{"formula": "β-Ga₂O₃ film (C2/m phase, (001) orientation, free-standing, 6 cation layers)", "case": "2 Cl for each of 1 O removed from each face per 37 Å² cell, 2×1, Miller indices referred to a 12.2 × 3.0 × 5.8 Å cell", "xc": "r2SCAN+rVV10", "remark": "not checked against measurements", "γ_surf (mean of both faces, relative to the crystal and free HCl and H2O at 0 K) [J m⁻²]": 0.79, "energy relative to the bulk β (C2/m) phase and free HCl and H2O at 0 K [meV per cation]": 152.5, "ionisation potential shift relative to the clean slab (measured from the bulk valence band maximum, averaged over the two faces) [eV]": -1.22}
{"formula": "free-standing (110) slab of monoclinic (P21/c) Hf₀.₅Zr₀.₅O₂ with 8 cation layers", "case": "ordered in alternate Hf and Zr planes, surface peroxide formed by adding 3 O per face to a 38 Å² cell", "xc": "r2SCAN+rVV10", "remark": "not checked against measurements", "γ_surf (mean of both faces, relative to the crystal and free O2 at 0 K) [J m⁻²]": 2.35, "total energy referenced to the bulk monoclinic (P21/c) crystal and isolated O₂ molecules at T = 0 K [meV per cation]": 700.8, "total energy of the corresponding bulk phase relative to the bulk m-phase (P21/c) [meV per cation]": 0.4, "reaction energy per O added to the bare film as a peroxide from O₂ (negative if favourable) [eV]": 0.434, "magnitude of the vacuum potential step across the slab [eV]": 0.50, "ionisation potential shift relative to the clean slab (measured from the bulk valence band maximum, averaged over the two faces) [eV]": 2.04}